formula; space group; method; result
bismuth copper selenide BiCu3Se4; Pmn21; r²SCAN; "one-dimensional rms displacement of Bi atoms at 298 K 0.139 Å; one-dimensional rms displacement of Cu atoms at 298 K 0.141 Å; one-dimensional rms displacement of Se atoms at 298 K 0.138 Å"
zircon-type LuVO4; I41/amd; r²SCAN; "one-dimensional rms displacement of Lu atoms at 298 K 0.068 Å; one-dimensional rms displacement of V atoms at 298 K 0.065 Å; one-dimensional rms displacement of O atoms at 298 K 0.094 Å"
Li8TaO6; P-1; r²SCAN; "one-dimensional rms displacement of Li atoms at 298 K 0.109 Å; one-dimensional rms displacement of Ta atoms at 298 K 0.059 Å; one-dimensional rms displacement of O atoms at 298 K 0.081 Å"
β-chromium arsenate; -; r2SCAN+U; "one-dimensional rms displacement of Cr atoms at 298 K 0.061 Å; one-dimensional rms displacement of As atoms at 298 K 0.060 Å; one-dimensional rms displacement of O atoms at 298 K 0.078 Å"
lanthanum scandium selenide LaScSe3; Pnma; r2SCAN+rVV10; "one-dimensional rms displacement of La atoms at 298 K 0.095 Å; one-dimensional rms displacement of Sc atoms at 298 K 0.091 Å; one-dimensional rms displacement of Se atoms at 298 K 0.089 Å"
AgCuAl2Se4; I-42m; r²SCAN; "one-dimensional rms displacement of Ag atoms at 298 K 0.160 Å; one-dimensional rms displacement of Cu atoms at 298 K 0.142 Å; one-dimensional rms displacement of Al atoms at 298 K 0.103 Å; one-dimensional rms displacement of Se atoms at 298 K 0.106 Å"
Sr2MnHfO6; C2/m; r2SCAN+U; "one-dimensional rms displacement of Sr atoms at 298 K 0.081 Å; one-dimensional rms displacement of Mn atoms at 298 K 0.050 Å; one-dimensional rms displacement of Hf atoms at 298 K 0.052 Å; one-dimensional rms displacement of O atoms at 298 K 0.089 Å"
LaMgPd intermetallic; P-62m; r²SCAN; "one-dimensional rms displacement of La atoms at 298 K 0.108 Å; one-dimensional rms displacement of Mg atoms at 298 K 0.115 Å; one-dimensional rms displacement of Pd atoms at 298 K 0.124 Å"
Br2CuO2Sr2; I4/mmm; r2SCAN+rVV10; "one-dimensional rms displacement of Sr atoms at 298 K 0.089 Å; one-dimensional rms displacement of Cu atoms at 298 K 0.079 Å; one-dimensional rms displacement of O atoms at 298 K 0.091 Å; one-dimensional rms displacement of Br atoms at 298 K 0.103 Å"
Ge2P2Sr; R-3m; r2SCAN+rVV10; "one-dimensional rms displacement of Sr atoms at 298 K 0.091 Å; one-dimensional rms displacement of Ge atoms at 298 K 0.095 Å; one-dimensional rms displacement of P atoms at 298 K 0.086 Å"
orthorhombic rubidium perchlorate; -; r²SCAN; "one-dimensional rms displacement of Rb atoms at 298 K 0.178 Å; one-dimensional rms displacement of Cl atoms at 298 K 0.164 Å; one-dimensional rms displacement of O atoms at 298 K 0.213 Å"
β-SeO2; Pmc21; r2SCAN+rVV10; "one-dimensional rms displacement of Se atoms at 298 K 0.107 Å; one-dimensional rms displacement of O atoms at 298 K 0.133 Å"
AlGaO6Te; P42nm; r²SCAN; "one-dimensional rms displacement of Ga atoms at 298 K 0.057 Å; one-dimensional rms displacement of Al atoms at 298 K 0.057 Å; one-dimensional rms displacement of Te atoms at 298 K 0.045 Å; one-dimensional rms displacement of O atoms at 298 K 0.065 Å"
Cd2ClP3; C2/c; r²SCAN; "one-dimensional rms displacement of Cd atoms at 298 K 0.131 Å; one-dimensional rms displacement of P atoms at 298 K 0.094 Å; one-dimensional rms displacement of Cl atoms at 298 K 0.156 Å"
calcium bismuth telluride Ca3BiTe; Cmce; r2SCAN+rVV10; "one-dimensional rms displacement of Ca atoms at 298 K 0.116 Å; one-dimensional rms displacement of Bi atoms at 298 K 0.106 Å; one-dimensional rms displacement of Te atoms at 298 K 0.107 Å"
Ba3Fe3TaSi2O14; P321; r2SCAN+U; "one-dimensional rms displacement of Ba atoms at 298 K 0.089 Å; one-dimensional rms displacement of Fe atoms at 298 K 0.079 Å; one-dimensional rms displacement of Ta atoms at 298 K 0.077 Å; one-dimensional rms displacement of Si atoms at 298 K 0.076 Å; one-dimensional rms displacement of O atoms at 298 K 0.106 Å"
lithium uranium oxide Li3UO4; I4/mmm; r2SCAN+U; "one-dimensional rms displacement of Li atoms at 298 K 0.144 Å; one-dimensional rms displacement of U atoms at 298 K 0.062 Å; one-dimensional rms displacement of O atoms at 298 K 0.095 Å"
strontium iron scandium oxide Sr3FeScO6; R-3c; r2SCAN+U; "one-dimensional rms displacement of Sr atoms at 298 K 0.074 Å; one-dimensional rms displacement of Fe atoms at 298 K 0.067 Å; one-dimensional rms displacement of Sc atoms at 298 K 0.066 Å; one-dimensional rms displacement of O atoms at 298 K 0.083 Å"
YZnSn2 intermetallic; P4/nmm; r²SCAN; "one-dimensional rms displacement of Y atoms at 298 K 0.096 Å; one-dimensional rms displacement of Zn atoms at 298 K 0.198 Å; one-dimensional rms displacement of Sn atoms at 298 K 0.159 Å"
K2Cu3US5; Cmcm; r²SCAN; "one-dimensional rms displacement of K atoms at 298 K 0.137 Å; one-dimensional rms displacement of Cu atoms at 298 K 0.122 Å; one-dimensional rms displacement of U atoms at 298 K 0.085 Å; one-dimensional rms displacement of S atoms at 298 K 0.100 Å"
BSe (boron monoselenide); R-3m; r2SCAN+rVV10; "one-dimensional rms displacement of B atoms at 298 K 0.081 Å; one-dimensional rms displacement of Se atoms at 298 K 0.075 Å"
As2Ba3P; P-62m; r2SCAN+rVV10; "one-dimensional rms displacement of Ba atoms at 298 K 0.107 Å; one-dimensional rms displacement of As atoms at 298 K 0.113 Å; one-dimensional rms displacement of P atoms at 298 K 0.115 Å"
BiScO3 (bismuth scandate); P21/c; r²SCAN; "one-dimensional rms displacement of Bi atoms at 298 K 0.087 Å; one-dimensional rms displacement of Sc atoms at 298 K 0.077 Å; one-dimensional rms displacement of O atoms at 298 K 0.094 Å"
cobalt indium chromium sulfide CoInCrS3; P21/m; r²SCAN; "one-dimensional rms displacement of Co atoms at 298 K 0.101 Å; one-dimensional rms displacement of In atoms at 298 K 0.226 Å; one-dimensional rms displacement of Cr atoms at 298 K 0.092 Å; one-dimensional rms displacement of S atoms at 298 K 0.100 Å"
antifluorite magnesium germanide; Fm-3m; r²SCAN; "one-dimensional rms displacement of Mg atoms at 298 K 0.099 Å; one-dimensional rms displacement of Ge atoms at 298 K 0.083 Å"
K2MnSe2; Ibam; r2SCAN+rVV10; "one-dimensional rms displacement of K atoms at 298 K 0.156 Å; one-dimensional rms displacement of Mn atoms at 298 K 0.125 Å; one-dimensional rms displacement of Se atoms at 298 K 0.139 Å"
holmium chromium silicide HoCr2Si2; I4/mmm; r²SCAN; "one-dimensional rms displacement of Ho atoms at 298 K 0.068 Å; one-dimensional rms displacement of Cr atoms at 298 K 0.072 Å; one-dimensional rms displacement of Si atoms at 298 K 0.073 Å"
ZrSeS; P21/m; r2SCAN+rVV10; "one-dimensional rms displacement of Zr atoms at 298 K 0.098 Å; one-dimensional rms displacement of Se atoms at 298 K 0.091 Å; one-dimensional rms displacement of S atoms at 298 K 0.091 Å"
silver tantalum vanadium sulfide Ag6TaVS8; P-4m2; r2SCAN+rVV10; "one-dimensional rms displacement of Ag atoms at 298 K 0.194 Å; one-dimensional rms displacement of Ta atoms at 298 K 0.113 Å; one-dimensional rms displacement of V atoms at 298 K 0.114 Å; one-dimensional rms displacement of S atoms at 298 K 0.150 Å"
strontium vanadium oxide Sr5V3O13; P63/m; r²SCAN; "one-dimensional rms displacement of Sr atoms at 298 K 0.097 Å; one-dimensional rms displacement of V atoms at 298 K 0.080 Å; one-dimensional rms displacement of O atoms at 298 K 0.127 Å"
PrZn2; Imma; r²SCAN; "one-dimensional rms displacement of Pr atoms at 298 K 0.104 Å; one-dimensional rms displacement of Zn atoms at 298 K 0.108 Å"
CoO8P2Ti; P-1; r2SCAN+U; "one-dimensional rms displacement of Co atoms at 298 K 0.090 Å; one-dimensional rms displacement of Ti atoms at 298 K 0.072 Å; one-dimensional rms displacement of P atoms at 298 K 0.073 Å; one-dimensional rms displacement of O atoms at 298 K 0.091 Å"